Computed values

## Sr2ScNbO6 (C2/m, #12)
BEEF-vdW results
theoretical band gap: 3.0 eV

## Ge5SiN8 (R-3m)
r2SCAN meta-GGA results
lowest optical phonon at the zone centre (negative if imaginary): 156.4 cm⁻¹
mean lattice thermal conductivity at 300 K: 50.27 W/(m K)
lattice thermal conductivity across the c axis at 300 K: 49.91 W/(m K)
mean lattice thermal conductivity at 300 K with a single isotope of each element: 53.64 W/(m K)

## CoNi3 (R-3m, #166)
r2SCAN meta-GGA results
formation energy: 0.0 eV per atom

## Sc4GaAl3N8 (R3m)
DFT-LDA results
remark: doubtful: it includes the strain energy of another functional's geometry
formation energy: -1.7 eV per atom

## HfAu5Al4 (P4/mmm, #123), on the lattice of HfIr5Al4
HSE06 hybrid DFT results
density of states within about 0.2 eV of the Fermi level: 0.327 states/eV per atom

## wurtzite BeO (P6_3mc, #186), +1% biaxial strain in the (10-10) plane
DFT-LDA results
energy relative to the unstrained cell: 2.138 meV/atom
mean in-plane stress, positive in tension: 5.075 GPa

## YTlGeCl6 (P312, #149)
r2SCAN meta-GGA results
formation energy: -1.7 eV per atom

## LuInW2O8 (P-3m1, #164)
DFT (PBEsol) results
hole mass (harmonic mean over directions): 1.704 m_e
shear modulus (Hill average): 13.95 GPa
Young's modulus (Hill average): 36.88 GPa
elastic constant C11: 76.81 GPa
elastic constant C12: 39.29 GPa

## K3ScCl6 (R-3), +2.4% uniaxial strain along [0001]
MACE-MPA-0 (machine-learned potential) results
volume: 32 Å³ per atom

## SrCaIr4Ge4 (Cmmm, #65), +1.5% biaxial strain in the (001) plane, other dimensions held
r2SCAN meta-GGA results
theoretical band gap: 0.0 eV

## CsBi2F7 (Cmmm)
PET-MAD-S 1.6 (machine-learned potential) results
remark: without LO-TO splitting
highest zone-center phonon: 448 cm⁻¹

## In4GaSb5 (Imm2, #44)
HSE12s results
volume: 34 Å³ per atom

## PbCaS2 (R-3m, #166)
PET-OMat-S (machine-learned potential) results
elastic constant C44: 42.28 GPa
Poisson's ratio (Hill average): 0.253
longitudinal speed of sound in a polycrystal: 4.331 km/s
transverse speed of sound in a polycrystal: 2.490 km/s
elastic Debye temperature: 280.2 K

## Ti2InZn (P4/mmm, #123)
DFT (PBEsol) results
elastic Debye temperature: 368.2 K

## D022 VNi3 (I4/mmm)
PBEsol+DMFT results
largest lasting moment of a d shell in the paramagnet: 0.266 μB
largest instantaneous moment of a d shell: 1.908 μB
mass enhancement of the quasiparticles: 1.413

## BaMgS2O8 (R-3), +2.4% biaxial strain in the (10-10) plane
r2SCAN meta-GGA results
lattice constant c: 22.49 Å
density: 3.726 g/cm³
mean distance to the nearest neighbour: 1.644 Å
shortest distance from Ba to its first shell of neighbours: 2.856 Å
longest distance from Ba to its first shell of neighbours: 3.146 Å
strain normal to the (10-10) plane: -1.367 %

## ScV3O4Cl4 (Fmm2, #42)
HSE06+D3(BJ) results
magnetic moment: 0.5 μB per atom

## LaInAl (P6_3/mmc, #194)
HSE06 hybrid DFT results
remark: doubtful: it relaxed to a cell whose proportions differ from the given one's by over 8%
density of states within about 0.2 eV of the Fermi level: 0.462 states/eV per atom
shear modulus (Hill average): 37.19 GPa
Young's modulus (Hill average): 90.80 GPa
elastic constant C11: 147.1 GPa
elastic constant C12: 27.26 GPa
elastic constant C13: 48.47 GPa

## LuSbS (I4/mmm, #139)
DFT (PBEsol) results
density of states within about 0.2 eV of the Fermi level: 0.067 states/eV per atom
shear modulus (Hill average): 40.10 GPa
Young's modulus (Hill average): 103.5 GPa
elastic constant C11: 142.9 GPa
elastic constant C12: 90.55 GPa
elastic constant C13: 26.60 GPa

## Ba2Mg3Ge (R-3m, #166)
r2SCAN meta-GGA results
volume: 30 Å³ per atom

## HfNbTiN3 (P312, #149)
DFT (PBEsol) results
formation energy: -1.4 eV per atom

## Hg2InAlF4 (P1)
DFT (PBEsol) results
mean distance to the nearest neighbour: 2.110 Å
lattice constant c: 6.877 Å
mean distance from the F site to its first shell of neighbours: 1.695 Å

## CsAgSnCl6 (P312)
SOGGA11 results
remark: doubtful: it includes the strain energy of another functional's geometry
formation energy: -1.0 eV per atom

## SrAg2GeS2Se2 (C2, #5)
PET-OMat-S (machine-learned potential) results
shear modulus (Hill average): 12.40 GPa
Young's modulus (Hill average): 33.06 GPa
Poisson's ratio (Hill average): 0.333
longitudinal speed of sound in a polycrystal: 3.155 km/s
transverse speed of sound in a polycrystal: 1.577 km/s
elastic Debye temperature: 180.4 K

## PbGe3Si (Imm2, #44), -3% uniaxial strain along [010]
DFT (PBEsol) results
lowest optical phonon at the zone centre (negative if imaginary): 27.69 cm⁻¹

## At2Cl (C2, #5)
HISS results
theoretical smallest direct gap: 1.966 eV

## CrRh2 (Immm, #71)
r2SCAN meta-GGA results
remark: not the ground state; doubtful: a missing or small moment may come from starting with too little spin, or none; without LO-TO splitting
highest zone-center phonon: 238 cm⁻¹

## TiCrSi4C6 (Pmm2, #25)
DFT-LDA results
theoretical band gap: 0.0 eV

## Co2GaGe (Fm-3m, #225)
HSE06 hybrid DFT results
bulk modulus: 161 GPa

## CsAcTeSe (R3m), -0.5% uniaxial strain along [11-20]
r2SCAN meta-GGA results
static dielectric constant: 11

## PbZnS2 (R-3m, #166)
HSE06 hybrid DFT results
theoretical smallest direct gap: 1.522 eV
hole mass (harmonic mean over directions): 0.326 m_e

## Ru2Al3 (I4/mmm, #139), +3.38% shear strain between [100] and [001]
r2SCAN meta-GGA results
mean distance to the nearest neighbour: 2.519 Å
shortest distance from Al to its first shell of neighbours: 2.497 Å
longest distance from Al to its first shell of neighbours: 3.079 Å